TaW3Se6Te2 [P3m1] by r²SCAN+D3(BJ) -> lattice constant a 3.389 Å, lattice constant c 26.62 Å